Computed values

Q: What does scalar-relativistic LDA give for an isolated system of one neutral cobalt atom and one neutral thallium atom (ΔE = E_pair − ΣE_atom, lowest electronic state identified) (remark: not checked against measurements)?
A: The interaction energy ΔE_int at 0.35 Å is 7752.5 eV, the interaction energy ΔE_int at 0.4 Å is 5282.7 eV, the interaction energy ΔE_int at 0.45 Å is 3727.5 eV, the interaction energy ΔE_int at 0.5 Å is 2690.7 eV, the interaction energy ΔE_int at 0.6 Å is 1432.2 eV and the interaction energy ΔE_int at 0.7 Å is 791.7 eV.

Task: estimate the harmonic transition-state theory on rev-vdW-DF2 result for the surface reaction Si3H8_ads → SiH3SiH2SiH2_ads + H_ads on CoSi(100), Co/Si termination (remark: this method missed its lab check on barriers; an adsorbate has partly split; it probably has a faster way to split; no saddle was found on the path).
Answer: log10 of the rate constant of the forward reaction in s⁻¹ at 200 °C 11.5, log10 of the rate constant of the forward reaction in s⁻¹ at 300 °C 11.9, log10 of the rate constant of the forward reaction in s⁻¹ at 400 °C 12.3 and common logarithm of the rate constant of the back reaction in s⁻¹ per site, at 300 °C and unit coverages 9.4

Q: What does optB88-vdW//rev-vdW-DF2 give for Cp(ads) → cyclo[CCHCHCHCH](ads) + H(ads) on NiSi(111) (Ni/Si termination) (remark: the same calculation in rev-vdW-DF2 missed its lab check)?
A: The activation barrier relative to the adsorbed reactant is 1.65 eV.

Task: estimate the RPBE-D3//r2SCAN+rVV10 result for HCOOH adsorbed on Si(100)-(2×1), with one OH and one H on each dimer, and every OH on the same side of the row (coverage 0.85 per nm², intact) (remark: not checked against measurements; at best metastable, as a reacted form is lower in r2SCAN+rVV10).
Answer: adsorption energy (negative if bound) -0.55 eV

Q: What does hybrid DFT (HSE06) give for the N_O defect in a-Ga-Zn-O (Ga/Zn = 1/5) (at an O site with original Zn–O bond lengths of 1.85, 1.94, 2.02 and 2.44 Å) (remark: a learned potential made the glass; not checked against measurements, and a related check on crystals missed; a single hole may be bound too weakly; one site in one model; includes a lasting rearrangement of the glass)?
A: The correlation energy U is -0.03 eV.

Q: What does HSE06 on r2SCAN+rVV10 geometries give for antiparallel bilayer SnS2 with AbC AcB stacking (stacking listed bottom to top, anions in uppercase, under an out-of-plane electric field D/ε0, positive pointing up, fixed atomic positions) (remark: not checked against measurements)?
A: The calculated band gap E_g under a -2 V/nm external electric field is 2.163 eV, the calculated band gap E_g under a 0 V/nm external electric field is 2.334 eV and the calculated band gap E_g under a 2 V/nm external electric field is 2.197 eV.

Q: What does DFT-LDA give for a 5-layer stack of GaS in AbbA BccB CaaC AbbA BccB stacking (stacking order: bottom → top, anions: uppercase) (remark: not checked against measurements)?
A: The in-plane lattice constant held at the single-layer value is 3.532 Å, the potential step ΔV (upper minus lower vacuum) is -91.3 mV and the P_2D (out of plane, positive upward) is -0.808 pC/m.

Q: What does r2SCAN+rVV10 give for an antipolar o-HfO2 (100) film (Pbca, freestanding, 3 cation layers thick) (Miller indices referred to a 10.0 × 5.2 × 5.0 Å cell, clean surface) (remark: not checked against measurements; it may have no barrier to the lower form; only metastable; the k-mesh can miss a band edge)?
A: The χ (from bulk CBM, face with higher E_vac) is 3.17 eV and the electron affinity from the bulk CBM at the surface with the lower vacuum level is 2.92 eV.

Q: What does r2SCAN+rVV10 give for a short-circuited metal-ferroelectric-metal capacitor of P4mm PbTiO3(001) with IrO2-terminated SrIrO3(001) as the metal (17 cation planes thick, ending in PbO, cubic perovskite SrIrO3 strained to fit the film, abrupt single-domain model, at the interface that the polarization points toward) (remark: not checked against measurements)?
A: The distance between the film's outermost cation plane and the first electrode plane is 1.66 Å, the buckling of the interfacial electrode plane is 0.28 Å, the total Bader charge in the interface-side half of the electrode slab is -2.80 e/nm², the mean QTAIM charge of the outermost O atoms in the film is -1.13 e and the maximum height of the film's O atoms above its outermost cation plane is -0.29 Å.

Task: estimate the ωB97M-V//ωB97X-D3(BJ) result for gaseous CoBr (name: cobalt monobromide) (remark: a ground state's spin is unsure).
Answer: Co 4s weight in the excess-electron MO of the relaxed anion 70 %, Br 4p weight in the excess-electron MO of the relaxed anion 12 %, proportion of the additional electron's orbital in the relaxed negative ion not described by the free atoms' occupied shells 14 % and root-mean-square radius of the excess electron's orbital at the optimized anion geometry 2.2 Å

Task: estimate the TASK result for an O vacancy near the interface of monoclinic HfO2(001) on amorphous SiO2 (0.8 Å into the monoclinic HfO2 from interface 2, at a site bonded to 2 Hf) (remark: one site in one model; the same calculation in HSE06 missed its lab check).
Answer: effective correlation energy U (negative for negative-U behavior), charge state +1 0.59 eV, effective correlation energy U (negative for negative-U behavior), charge state 0 1.24 eV and effective correlation energy U (negative for negative-U behavior), charge state -1 0.50 eV

Q: What does hybrid DFT (HSE06) give for a substitutional rhodium impurity at the tungsten site in 2H-tungsten diselenide (P6_3/mmc, no. 194) (remark: less sure for a partly filled d or f shell; a charge may not be stable)?
A: The (-/2-) thermodynamic transition level above the valence band edge is 1.45 eV and the (-/2-) thermodynamic transition level below the conduction band edge is 0.06 eV.

Q: What does r2SCAN-D4//ωB97X-D3(BJ) give for gaseous Si(nPr)Cl2 (name: dichloro(propyl)silicon) (remark: not checked against measurements)?
A: The ionisation energy (vertical) is 8.18 eV, the adiabatic ionisation potential (AIP) is 7.09 eV, the EA (vertical) is 1.09 eV and the vertical detachment energy (VDE) of the anion is 2.68 eV.

Task: estimate the HSE06 on r2SCAN+rVV10 geometries result for a free-standing (001) film of 6 cation layers cut from polar orthorhombic (Pca21) Hf0.5Zr0.5O2 (polar axis c, Hf and Zr in alternate planes, at -1.5% biaxial strain, bare, faces named by its polarization as cut) (remark: not checked against measurements; the film left that phase as it relaxed, and what it became depends on the search).
Answer: surface excess energy per unit area, averaged over both sides and referenced to the equally strained crystal 1.257 J m-2, energy with respect to strain-free monoclinic bulk (P21/c) 424.9 meV per cation and vacuum level offset ΔE_vac (positive polar face minus negative polar face) 0.00 eV

Task: estimate the HSE06 (relaxed in HSE06) result for a V_O filled by two H in amorphous In-Ga-O, In:Ga = 3:1 (averaged over sites, E_F = CBM, ½O2 and ½H2 references) (remark: a learned potential made the glass; not checked against measurements).
Answer: ΔE_f (charge +2) 2.22 eV and ΔE_f (charge 0) 4.12 eV

Task: estimate the scalar-relativistic Hartree-Fock result for an isolated pair of neutral Nb and Xe atoms (lowest electronic state found, spin-unrestricted) (remark: unlike r2SCAN's).
Answer: number of unpaired electrons (n_α − n_β) at r = 1.2 Å 3 and number of unpaired electrons (n_α − n_β) at r = 1.3 Å 5

Q: What does r2SCAN+rVV10 give for the reaction Si-CH3 + H2O → Si-OH + CH4 of one molecule with one Si-CH3 bond in organosilicate glass (SiCOH) with one methyl group to three Si (modelled as Si30C10O55H30) (at one 1.83 Å bond picked for a low transition state, with the attacked Si bonded to 3 O and 1 C, and the leaving C to 3 H and 1 Si at angles of 110°, 111° and 112° to the bond, in the product) (remark: the glass is a bond-switching model)?
A: The Bader charge on the attacked Si atom is 3.26 e and the Bader charge of the molecule-derived O is -1.46 e.

Task: estimate the ωB97M-V without VV10//ωB97X-D3(BJ) result for gaseous Rh(MeCp) (name: (methylcyclopentadienyl)rhodium).
Answer: permanent dipole moment 1.51 D

Q: What does harmonic transition-state theory on optB88-vdW//rev-vdW-DF2 give for the reaction Ru(Cp)* + H* → Ru* + CpH* on Ru(0001) (remark: the same calculation in rev-vdW-DF2 missed its lab check on barriers; the saddle is only one stage's, and another may be higher; DFT didn't follow the whole path)?
A: The 200 °C forward rate constant per site at unit coverages, log10(k/s⁻¹) is -6.7, the 300 °C forward rate constant per site at unit coverages, log10(k/s⁻¹) is -3.6, the 400 °C forward rate constant per site at unit coverages, log10(k/s⁻¹) is -1.4 and the common logarithm of the rate constant of the back reaction in s⁻¹ per site, at 300 °C and unit coverages is 4.3.

Q: What does DFT (r2SCAN) give for an O atom (bonded to 2 In and 1 Ga; 2.89 Å from the defect) at an O vacancy holding one H (charge +1; as H on metal; the missing O was bonded to 2 Ga and 1 Zn; nearest metals Ga at 1.8 Å, Zn at 2.0 Å, Ga at 2.8 Å, In at 2.9 Å and In at 3.4 Å) in a-InGaZnO4 (remark: such values missed their lab check; a learned potential made the glass; includes a lasting rearrangement of the glass)?
A: The nuclear quadrupole coupling constant C_Q of ¹⁷O is -5.21 MHz and the EFG tensor asymmetry is 0.73.

Task: estimate the ωB97M-V//ωB97X-D3(BJ) result for gaseous AlH3(NEtMe2) (name: (ethyldimethylamine)trihydridoaluminium (DMEAA)).
Answer: cation relaxation energy (E_relaxed − E_neutral geometry) -1.13 eV

Q: What does r2SCAN+rVV10 give for Ta4 cluster on Cu(111) (before reaction with the surface) (remark: this method missed its lab check)?
A: The energy of the heaped or upright form less the flat-lying form is 0.66 eV.

Task: estimate the ωB97M(2)//PBE0-D3(BJ) result for the gas-phase reaction Cu(hfac)2(NMe3) → Cu(hfac)2 + NMe3 (hfac: hexafluoroacetylacetonato) (remark: this method missed its lab check).
Answer: bond dissociation enthalpy (BDE) at 298 K 84.5 kJ/mol

Task: estimate the harmonic transition-state theory on RPBE//rev-vdW-DF2 result for the reaction Ti(N(CH3)2)3(Cp)* → Ti(N(CH3)2)2(Cp)* + N(CH3)2* on Si-terminated C49-TiSi2(021) (axes a < c < b).
Answer: common logarithm of the rate constant of the back reaction in s⁻¹ per site, at 300 °C and unit coverages -4.8 and base-10 logarithm of the reactive sticking coefficient at 300 °C -27.1